1. bare Cu(111) surface, ordered monolayer of the thiol C4H10S (R-SH → RS* + ½ H2, R = butyl), packing density 3.64 molecules/nm², 1 per supercell: rev-vdW-DF2 (remark: not checked against measurements) work function of the bare surface 5.07 eV